Relaxed structures from a DFT study of CH3CH(CH3)NC(CH3)NC(CH3)CH3 adsorbed on Al/Cu-terminated θ-CuAl2(101)

They can include metastable forms and reference structures, such as a clean host or a free molecule. Learned potentials proposed many of the starting structures, and made any amorphous part.

A slab (Al64C8Cu32H16N2), relaxed in rev-vdW-DF2 with the first 40 atoms held:
122
Lattice="14.366 0 0 -5.9777 13.0633 0 0 0 25" pbc="T T F"
Al 4.841 0.175 6
Al 9.481 1.808 6
Al -0.245 3.441 6
Al 4.395 5.074 6
Al 9.035 6.707 6
Al -0.691 8.339 6
Al 3.949 9.972 6
Al 8.589 11.605 6
Cu 0.677 1.055 6.348
Cu 5.317 2.688 6.348
Cu 9.958 4.321 6.348
Cu 0.232 5.954 6.348
Cu 4.872 7.587 6.348
Cu 9.512 9.22 6.348
Cu -0.214 10.852 6.348
Cu 4.426 12.485 6.348
Al 12.49 0.901 6.696
Al 2.764 2.534 6.696
Al 7.404 4.167 6.696
Al -2.322 5.8 6.696
Al 2.318 7.433 6.696
Al 6.958 9.066 6.696
Al -2.768 10.699 6.696
Al 1.872 12.332 6.696
Al 7.045 1.556 7.896
Al 11.685 3.189 7.896
Al 1.959 4.822 7.896
Al 6.599 6.455 7.896
Al -3.127 8.088 7.896
Al 1.513 9.721 7.896
Al 6.153 11.353 7.896
Al -3.573 12.986 7.896
Cu 4.492 1.402 8.244
Cu 9.132 3.035 8.244
Cu -0.594 4.668 8.244
Cu 4.046 6.301 8.244
Cu 8.686 7.934 8.244
Cu -1.04 9.567 8.244
Cu 3.6 11.2 8.244
Cu 8.24 12.833 8.244
Al 10.019 0.65 8.585
Al 0.288 2.284 8.582
Al 4.966 3.895 8.624
Al 9.601 5.563 8.583
Al -0.139 7.171 8.59
Al 4.501 8.8 8.611
Al 9.149 10.45 8.581
Al -0.612 12.073 8.579
Al 7.427 4.145 9.746
Al 6.947 9.063 9.712
Al 1.846 12.252 9.719
Al 12.468 0.872 9.751
Al 2.72 2.474 9.766
Al -2.337 5.764 9.76
Al 2.291 7.372 9.764
Al -2.799 10.648 9.763
Cu 3.605 0.088 10.147
Cu 3.176 4.988 10.14
Cu -1.906 8.264 10.147
Cu 2.751 9.877 10.148
Cu 7.383 11.55 10.132
Cu 8.265 1.754 10.184
Cu -1.492 3.384 10.152
Cu 7.842 6.647 10.169
Al 5.682 1.471 10.499
Al 0.619 4.793 10.506
Al 5.258 6.468 10.515
Al 0.199 9.662 10.5
Al 4.836 11.327 10.479
Al -4.913 12.97 10.509
Al 10.272 3.288 10.594
Al 9.899 8.051 10.552
Al 9.983 0.59 11.565
Al 0.202 2.223 11.65
Al 4.824 3.805 11.612
Al -0.687 11.962 11.634
Al -0.2 7.115 11.651
Al 4.473 8.782 11.696
Al 9.05 10.394 11.664
Cu 7.409 0.283 11.941
Cu 6.863 5.19 11.921
Al 9.475 5.589 11.857
Cu 12.039 2.009 12.024
Cu 2.309 3.608 12.035
Cu 1.923 8.496 12.039
Cu 6.523 10.213 12.011
Cu -3.213 11.787 12.045
Cu -2.717 6.908 12.051
Al 7.326 2.82 12.308
Al 2.315 6.103 12.349
Al 7.198 7.91 12.266
Al -2.726 9.417 12.338
Al 1.865 10.987 12.329
Al 6.508 12.689 12.34
Al 2.73 1.222 12.358
Al 12.036 4.516 12.351
N 8.215 5.537 13.457
C 7.742 6.895 13.986
N 7.972 3.297 14.124
H 9.133 0.691 14.268
H 6.567 0.912 14.303
H 5.731 6.086 14.349
H 9.766 7.713 14.256
C 8.416 4.519 14.376
C 8.773 7.75 14.733
H 8.447 8.805 14.717
C 6.488 6.713 14.849
H 10.158 1.921 15.041
H 6.026 7.694 15.05
C 9.216 1.361 15.138
C 6.684 1.512 15.223
C 8.003 2.284 15.221
H 5.823 2.192 15.304
H 9.937 5.607 15.393
C 9.205 4.826 15.622
H 6.716 6.263 15.834
H 8.878 7.473 15.796
H 9.272 0.731 16.039
H 9.746 3.945 15.983
H 6.664 0.814 16.073
H 8.044 2.837 16.171
H 8.561 5.194 16.438

A slab (Al64C8Cu32H16N2), relaxed in rev-vdW-DF2 with the first 40 atoms held:
122
Lattice="14.366 0 0 -5.9777 13.0633 0 0 0 25" pbc="T T F"
Al 4.841 0.175 6
Al 9.481 1.808 6
Al -0.245 3.441 6
Al 4.395 5.074 6
Al 9.035 6.707 6
Al -0.691 8.339 6
Al 3.949 9.972 6
Al 8.589 11.605 6
Cu 0.677 1.055 6.348
Cu 5.317 2.688 6.348
Cu 9.958 4.321 6.348
Cu 0.232 5.954 6.348
Cu 4.872 7.587 6.348
Cu 9.512 9.22 6.348
Cu -0.214 10.852 6.348
Cu 4.426 12.485 6.348
Al 12.49 0.901 6.696
Al 2.764 2.534 6.696
Al 7.404 4.167 6.696
Al -2.322 5.8 6.696
Al 2.318 7.433 6.696
Al 6.958 9.066 6.696
Al -2.768 10.699 6.696
Al 1.872 12.332 6.696
Al 7.045 1.556 7.896
Al 11.685 3.189 7.896
Al 1.959 4.822 7.896
Al 6.599 6.455 7.896
Al -3.127 8.088 7.896
Al 1.513 9.721 7.896
Al 6.153 11.353 7.896
Al -3.573 12.986 7.896
Cu 4.492 1.402 8.244
Cu 9.132 3.035 8.244
Cu -0.594 4.668 8.244
Cu 4.046 6.301 8.244
Cu 8.686 7.934 8.244
Cu -1.04 9.567 8.244
Cu 3.6 11.2 8.244
Cu 8.24 12.833 8.244
Al 10.024 0.648 8.584
Al 0.292 2.284 8.581
Al 4.967 3.895 8.629
Al 9.599 5.563 8.583
Al -0.139 7.171 8.591
Al 4.499 8.8 8.611
Al 9.149 10.449 8.581
Al -0.607 12.077 8.58
Al 12.471 0.87 9.75
Al 6.942 9.061 9.709
Al 1.845 12.258 9.729
Al 2.724 2.477 9.762
Al 7.427 4.146 9.752
Al -2.339 5.765 9.76
Al 2.291 7.371 9.765
Al -2.797 10.649 9.763
Cu 3.611 0.088 10.147
Cu 3.185 4.987 10.147
Cu 2.75 9.881 10.15
Cu 7.387 11.549 10.131
Cu 8.273 1.743 10.168
Cu -1.488 3.384 10.151
Cu 7.843 6.643 10.175
Cu -1.905 8.264 10.15
Al 5.693 1.482 10.499
Al 0.626 4.793 10.508
Al 5.26 6.472 10.521
Al 0.195 9.673 10.508
Al 4.84 11.326 10.477
Al -4.91 12.973 10.51
Al 10.272 3.289 10.589
Al 9.901 8.042 10.554
Al 9.982 0.582 11.571
Al 0.211 2.224 11.65
Al 4.848 3.793 11.63
Al -0.199 7.115 11.652
Al 4.483 8.782 11.693
Al 9.056 10.395 11.66
Al -0.683 11.981 11.653
Cu 6.861 5.2 11.942
Al 9.455 5.58 11.893
Cu 7.409 0.298 11.96
Cu 12.041 2.007 12.017
Cu 2.321 3.61 12.036
Cu 1.924 8.503 12.039
Cu 6.527 10.212 12.008
Cu -3.211 11.789 12.043
Cu -2.725 6.906 12.054
Al 7.429 2.838 12.278
Al 12.04 4.52 12.342
Al 2.321 6.11 12.348
Al 7.275 7.933 12.268
Al -2.719 9.419 12.338
Al 1.874 11.001 12.337
Al 6.514 12.687 12.339
Al 2.752 1.226 12.354
N 8.189 5.545 13.544
H 8.588 1.249 14.031
N 8.262 3.265 13.998
C 7.746 6.921 14.012
H 5.679 6.238 14.295
H 9.803 7.631 14.294
C 8.399 4.511 14.431
H 10.755 2.436 14.666
H 8.549 8.819 14.695
C 8.613 2.054 14.797
C 6.438 6.848 14.813
C 8.807 7.748 14.751
H 6.02 7.861 14.936
H 6.536 1.627 15.279
C 10.029 2.013 15.377
H 10.307 0.96 15.537
C 7.509 1.689 15.791
C 8.852 4.818 15.829
H 9.919 5.097 15.804
H 6.566 6.435 15.83
H 8.89 7.506 15.825
H 7.724 0.702 16.228
H 8.305 5.669 16.239
H 10.133 2.53 16.34
H 8.727 3.969 16.501
H 7.417 2.413 16.613

A slab (Al64C8Cu32H16N2), relaxed in rev-vdW-DF2 with the first 40 atoms held:
122
Lattice="14.366 0 0 -5.9777 13.0633 0 0 0 25" pbc="T T F"
Al 4.841 0.175 6
Al 9.481 1.808 6
Al -0.245 3.441 6
Al 4.395 5.074 6
Al 9.035 6.707 6
Al -0.691 8.339 6
Al 3.949 9.972 6
Al 8.589 11.605 6
Cu 0.677 1.055 6.348
Cu 5.317 2.688 6.348
Cu 9.958 4.321 6.348
Cu 0.232 5.954 6.348
Cu 4.872 7.587 6.348
Cu 9.512 9.22 6.348
Cu -0.214 10.852 6.348
Cu 4.426 12.485 6.348
Al 12.49 0.901 6.696
Al 2.764 2.534 6.696
Al 7.404 4.167 6.696
Al -2.322 5.8 6.696
Al 2.318 7.433 6.696
Al 6.958 9.066 6.696
Al -2.768 10.699 6.696
Al 1.872 12.332 6.696
Al 7.045 1.556 7.896
Al 11.685 3.189 7.896
Al 1.959 4.822 7.896
Al 6.599 6.455 7.896
Al -3.127 8.088 7.896
Al 1.513 9.721 7.896
Al 6.153 11.353 7.896
Al -3.573 12.986 7.896
Cu 4.492 1.402 8.244
Cu 9.132 3.035 8.244
Cu -0.594 4.668 8.244
Cu 4.046 6.301 8.244
Cu 8.686 7.934 8.244
Cu -1.04 9.567 8.244
Cu 3.6 11.2 8.244
Cu 8.24 12.833 8.244
Al 10.026 0.643 8.59
Al 0.303 2.279 8.581
Al 4.955 3.902 8.598
Al 9.588 5.564 8.572
Al -0.14 7.174 8.59
Al 4.506 8.801 8.611
Al 9.15 10.449 8.583
Al -0.609 12.069 8.584
Al 7.399 4.15 9.74
Al 6.951 9.064 9.734
Al 1.847 12.246 9.721
Al 12.476 0.862 9.756
Al 2.732 2.473 9.771
Al -2.339 5.758 9.758
Al 2.29 7.373 9.764
Al -2.795 10.643 9.774
Cu 3.615 0.083 10.15
Cu -1.458 3.368 10.148
Cu 3.173 4.994 10.14
Cu -1.903 8.262 10.148
Cu 2.745 9.877 10.146
Cu 7.389 11.545 10.135
Cu 8.273 1.734 10.177
Cu 7.819 6.683 10.178
Al 5.704 1.455 10.506
Al 10.356 3.158 10.52
Al 0.626 4.79 10.509
Al 5.26 6.455 10.513
Al 9.904 8.101 10.524
Al 0.192 9.666 10.507
Al 4.839 11.325 10.477
Al -4.903 12.96 10.51
Al 4.858 3.813 11.55
Al 9.569 5.514 11.523
Al 9.986 0.567 11.604
Al 0.225 2.217 11.655
Al -0.212 7.109 11.655
Al 4.447 8.784 11.679
Al 9.039 10.396 11.69
Al -0.681 11.967 11.654
Cu 7.428 0.266 11.949
Cu 6.948 5.211 11.938
Cu 12.068 1.988 12.036
Cu 2.336 3.606 12.036
Cu -2.732 6.893 12.042
Cu 1.907 8.491 12.038
Cu 6.52 10.198 12.012
Cu -3.207 11.779 12.049
Al 7.408 2.847 12.262
Al 7.059 7.857 12.34
Al 1.863 10.973 12.346
Al 6.525 12.668 12.349
Al 2.735 1.213 12.365
Al 12.036 4.495 12.354
Al 2.301 6.1 12.354
Al -2.767 9.396 12.357
N 7.486 5.451 13.796
H 8.234 1.181 14.071
N 7.849 3.187 14.078
C 7.31 6.881 14.163
H 9.459 7.272 14.341
H 5.152 6.632 14.432
C 7.804 4.443 14.597
H 10.319 2.357 14.815
C 8.517 7.539 14.846
H 8.417 8.636 14.796
C 8.179 1.966 14.86
C 6.008 7.105 14.941
H 5.795 8.183 15.028
H 6.098 1.457 15.213
C 9.565 1.956 15.51
H 9.844 0.915 15.739
C 7.042 1.504 15.776
H 8.616 7.28 15.914
C 8.148 4.685 16.045
H 6.049 6.699 15.969
H 9.22 4.917 16.136
H 7.263 0.493 16.152
H 9.616 2.523 16.448
H 7.586 5.533 16.441
H 6.888 2.158 16.646
H 7.936 3.812 16.665

A slab (Al64C8Cu32H16N2), relaxed in rev-vdW-DF2 with the first 40 atoms held:
122
Lattice="14.366 0 0 -5.9777 13.0633 0 0 0 25" pbc="T T F"
Al 4.841 0.175 6
Al 9.481 1.808 6
Al -0.245 3.441 6
Al 4.395 5.074 6
Al 9.035 6.707 6
Al -0.691 8.339 6
Al 3.949 9.972 6
Al 8.589 11.605 6
Cu 0.677 1.055 6.348
Cu 5.317 2.688 6.348
Cu 9.958 4.321 6.348
Cu 0.232 5.954 6.348
Cu 4.872 7.587 6.348
Cu 9.512 9.22 6.348
Cu -0.214 10.852 6.348
Cu 4.426 12.485 6.348
Al 12.49 0.901 6.696
Al 2.764 2.534 6.696
Al 7.404 4.167 6.696
Al -2.322 5.8 6.696
Al 2.318 7.433 6.696
Al 6.958 9.066 6.696
Al -2.768 10.699 6.696
Al 1.872 12.332 6.696
Al 7.045 1.556 7.896
Al 11.685 3.189 7.896
Al 1.959 4.822 7.896
Al 6.599 6.455 7.896
Al -3.127 8.088 7.896
Al 1.513 9.721 7.896
Al 6.153 11.353 7.896
Al -3.573 12.986 7.896
Cu 4.492 1.402 8.244
Cu 9.132 3.035 8.244
Cu -0.594 4.668 8.244
Cu 4.046 6.301 8.244
Cu 8.686 7.934 8.244
Cu -1.04 9.567 8.244
Cu 3.6 11.2 8.244
Cu 8.24 12.833 8.244
Al 10.046 0.635 8.6
Al 0.304 2.296 8.572
Al 4.946 3.908 8.588
Al 9.594 5.535 8.609
Al -0.129 7.184 8.582
Al 4.475 8.803 8.582
Al 9.129 10.442 8.592
Al -0.587 12.076 8.578
Al -2.324 5.8 9.732
Al 6.932 8.98 9.716
Al 12.484 0.873 9.764
Al 2.746 2.49 9.756
Al 7.377 4.107 9.763
Al 2.291 7.377 9.771
Al -2.783 10.663 9.752
Al 1.84 12.271 9.769
Cu 3.633 0.102 10.146
Cu 8.259 1.729 10.14
Cu 3.183 4.994 10.144
Cu 7.83 6.609 10.14
Cu -1.892 8.284 10.132
Cu 2.722 9.883 10.149
Cu -1.461 3.413 10.181
Cu 7.376 11.549 10.201
Al 5.714 1.524 10.508
Al 10.352 3.179 10.511
Al 0.626 4.835 10.521
Al 5.285 6.383 10.496
Al 9.919 8.064 10.475
Al 0.183 9.695 10.508
Al 4.811 11.258 10.506
Al -4.889 12.952 10.513
Al 9.942 0.553 11.543
Al 0.3 2.241 11.514
Al 4.41 8.683 11.611
Al 9.1 10.372 11.594
Al 4.873 3.839 11.656
Al 9.521 5.519 11.67
Al -0.241 7.13 11.682
Al -0.666 12.015 11.654
Cu 6.539 10.061 11.94
Cu 7.422 0.34 12.035
Cu 12.076 1.929 11.953
Cu 2.358 3.626 12.037
Cu 6.992 5.219 12.037
Cu -2.765 6.939 12.001
Cu 1.882 8.513 12.046
Cu -3.185 11.787 12.035
Al 12.086 4.587 12.316
Al 6.943 7.697 12.335
Al -2.757 9.404 12.347
Al 2.76 1.228 12.355
Al 7.388 2.831 12.355
Al 2.319 6.13 12.353
Al 1.834 11.009 12.363
Al 6.44 12.621 12.372
N 12.431 2.224 13.842
H 5.455 10.466 14.092
C 12.333 3.674 14.16
H 0.137 3.982 14.175
H 8.103 10.641 14.242
N 6.584 13.001 14.258
H 10.184 3.551 14.534
C 12.568 1.228 14.702
C -0.754 4.288 14.747
H -0.814 5.389 14.7
C 11.082 4.012 14.977
H 10.922 5.102 14.994
C 5.439 10.962 15.081
C 7.976 11.164 15.204
H 4.491 11.515 15.164
C 6.636 11.897 15.253
H 8.816 11.866 15.32
H -0.57 4.031 15.806
H 5.457 10.167 15.841
H 11.145 3.679 16.029
H 8.033 10.406 16
C 12.729 1.492 16.182
H 6.541 12.329 16.255
H 12.82 2.557 16.382
H 13.627 0.991 16.572
H 11.859 1.118 16.743
